DFT results

Within HSE06, cubic perovskite strontium metasilicate is found to have a calculated band gap of 4.64 eV.

Within r²SCAN+SOC, Ca substituting for Sr (next to 1 Au and 2 Pd) in Sr8Pd5Au in I-4 (1 in 16) (remark: doubtful: it includes the strain energy of another functional's geometry) is found to have a substitution energy E_sub of -0.04 eV.